Simulation summary

Q: What does HSE06 give for monoclinic SrSnS3 (strontium tin sulfide) (C2/m, monoclinic)?
A: The mean distance from the Sr site to its 9 nearest neighbours is 3.286 Å.